* monoclinic molybdenum ditelluride (001) on top of cubic TiW (110) [bcc (110)]: r2SCAN+rVV10 W_sep 1.72 J/m^2, shortest nearest-neighbor distance across the interface 2.70 Å, ΔΦ (MoTe2 relative to TiW) -0.0495 eV
* CuZn (110)/Ca-terminated orthorhombic perovskite-type calcium zirconate (010): r2SCAN+rVV10 (remark: this method failed a lab check: a work of adhesion's change between two substrates) W_sep 0.970 J/m^2
* tetragonal indium (101) on top of rhombohedral Zr3O (0001): r2SCAN+rVV10 W_sep 3.11 J/m^2, shortest nearest-neighbor distance across the interface 3.11 Å, ΔΦ (In relative to Zr3O) -0.415 eV
* trigonal barium magnesium niobate (0001) on top of cubic cuprous oxide (111): r2SCAN+rVV10 W_sep 1.35 J/m^2, shortest nearest-neighbor distance across the interface 1.86 Å, interface dipole Δ -2.23 eV
* cubic tantalum nitride (100) on top of cubic tantalum carbide (100): r2SCAN+rVV10 W_sep 3.74 J/m^2, shortest nearest-neighbor distance across the interface 2.22 Å, ΔΦ (TaN relative to TaC) -0.494 eV
* cubic gold (100) on top of cubic lutetium nitride (100): r2SCAN+rVV10 (remark: this method failed a lab check: work of separation) W_sep 1.53 J/m^2
* orthorhombic dicalcium silicate (010) on top of orthorhombic magnesium germanium nitride (010), lattice match 2: r2SCAN+rVV10 W_sep 1.35 J/m^2, shortest nearest-neighbor distance across the interface 1.88 Å, interface dipole Δ -0.232 eV
* cubic lanthanum bismuthide (100) on top of cubic ScPtSb (110): r2SCAN+rVV10 (remark: this method failed a lab check: work of separation) W_sep 1.25 J/m^2
* rhombohedral thallium bismuth telluride (0001) on top of monoclinic neodymium niobate (22-1): r2SCAN+rVV10 W_sep 0.340 J/m^2, shortest nearest-neighbor distance across the interface 2.54 Å, interface dipole Δ -0.482 eV
* cubic gallium arsenide (110) on top of tetragonal barium titanate (110): r2SCAN+rVV10 W_sep 1.17 J/m^2, shortest nearest-neighbor distance across the interface 1.95 Å, interface dipole Δ 1.60 eV
* rhombohedral Ga7Te10 (01-12) on top of cubic cesium chloride (110): r2SCAN+rVV10 W_sep 0.259 J/m^2, shortest nearest-neighbor distance across the interface 2.26 Å, interface dipole Δ 1.45 eV
* orthorhombic iron diphosphide (101) on top of tetragonal lanthanum oxybromide (001): r2SCAN+rVV10 W_sep 0.452 J/m^2, shortest nearest-neighbor distance across the interface 2.54 Å, interface dipole Δ 0.681 eV
* calcium (111)/ζ-Fe2N-type dimolybdenum carbide (101): r2SCAN+rVV10 W_sep 2.42 J/m^2, effective work of adhesion min(W_sep, 2γ_metal) 1.12 J/m^2, wetting angle θ 0 °, equilibrium interfacial distance d_0 1.95 Å
* cubic dysprosium oxide (110) on top of cubic gadolinium oxide (110): r2SCAN+rVV10 W_sep 3.05 J/m^2, shortest nearest-neighbor distance across the interface 2.24 Å, interface dipole Δ 0.344 eV
* rhombohedral cuprous chromite (1-102) on top of tetragonal barium hydride bromide (001): r2SCAN+rVV10 W_sep 0.448 J/m^2, shortest nearest-neighbor distance across the interface 2.61 Å, interface dipole Δ -0.00432 eV
* Im-3m Nb(110) on Fm-3m NaF(100), fit 2: r2SCAN+rVV10 (remark: this method failed a lab check: work of separation) W_sep 0.423 J/m^2